Q: What does PBEsol give for monoclinic CoAgInSe3 (space group Cm) (remark: not the ground state)?
A: The formation energy per atom is -0.19 eV per atom.

Task: estimate the WC result for cubic CaYCuZn (space group F-43m).
Answer: formation energy per atom -0.16 eV per atom

Q: What does PBEsol give for monoclinic ordered Sn0.25Ge0.5Si0.25O2 (space group C2/m)?
A: The formation energy per atom is -1.99 eV per atom.

Q: What does SG4 give for tetragonal Al4N2PAs (space group I-42m)?
A: The formation energy per atom is -0.59 eV per atom.

Task: estimate the BEEF-vdW result for trigonal BaTiP2O8 (space group P-3m1).
Answer: formation energy per atom -2.78 eV per atom

Q: What does PET-OMat-S (machine-learned potential) give for orthorhombic SnPbGe2 (space group Pmc21)?
A: The formation energy per atom is 0.15 eV per atom.

Task: estimate the BEEF-vdW result for rhombohedral Lu6WO12 (space group R-3).
Answer: formation energy per atom -3.36 eV per atom

Q: What does MS2 give for NaInSe2 (space group P-3m1)?
A: The formation energy per atom is -0.87 eV per atom.

Task: estimate the MS2 result for tetragonal ZnAl2S4 (zinc thioaluminate) (space group P-42m).
Answer: formation energy per atom -1.11 eV per atom

Task: estimate the HSE06 result for cubic NiPtAl2 (space group Fm-3m).
Answer: formation energy per atom -0.94 eV per atom

Task: estimate the PBEsol result for Y2TeH4 (space group R-3m).
Answer: formation energy per atom -0.91 eV per atom

Task: estimate the rev-vdW-DF2 result for monoclinic W2MoS3Se3 (space group Cm) (remark: doubtful: it includes the strain energy of another functional's geometry).
Answer: formation energy per atom -0.79 eV per atom

Q: What does AM05 give for tetragonal ordered Sn0.25Ge0.5Si0.25Te2 (space group P-4) (remark: doubtful: it includes the strain energy of another functional's geometry)?
A: The formation energy per atom is -0.01 eV per atom.

Q: What does PBEsol give for Sr2IrNiO6 (space group Fm-3m)?
A: The formation energy per atom is -1.70 eV per atom.

Q: What does r2SCAN give for tetragonal NaAlTe2 (space group I4/mcm)?
A: The formation energy per atom is -0.83 eV per atom.

Q: What does r2SCAN give for cubic TiRu3C (space group Pm-3m)?
A: The formation energy per atom is -0.28 eV per atom.